DFT results

F2 adsorbed on bare hexagonal La2O3(0001), coverage 0.83 per nm², reacted: split into 2 × F (on La), 1 F-F bond opened / r2SCAN+rVV10 / shortest bond from adsorbate F to surface La: 2.33 Å